Simulation summary

bare Ru(0001), reaction [C3H7O]* + Ru(EtCp)2 → EtCp* + [C3H7O]Ru(EtCp) (Ru(EtCp)2 = bis(ethylcyclopentadienyl)ruthenium) at a full inhibitor layer of isopropanol (bound by iPrOH → C3H7O* + ½ H2; 3.8 per nm²), 1.57 nm² cell, gas at 10 Pa by transition-state theory on optB88-vdW//r2SCAN+rVV10 (remark: not checked against measurements; from a constrained structure, not a true saddle; the products lie above the transition state; the top may be a constrained point on the way into the layer; with estimated vibrations) → lg(k/s⁻¹) for the reaction starting from the adsorbed state, 250 °C -6.5